Computed values

Crystal & Space group & Method & Lowest optical phonon at the zone centre (negative if imaginary) [cm⁻¹] \\
\hline
HfTi2Sn & Pmmm & HSE06 & 107.2 \\